Calculations on NbSi2 (Cmcm) (+2.4% biaxial strain in the (001) plane) with MACE-MPA-0 (machine-learned potential) (remark: without LO-TO splitting) yield a highest-frequency Γ mode without LO–TO splitting of 333 cm⁻¹. With HSE06, we obtain for BaMg4GeSi2 (P4/mmm) a formation energy of -0.38 eV atom⁻¹.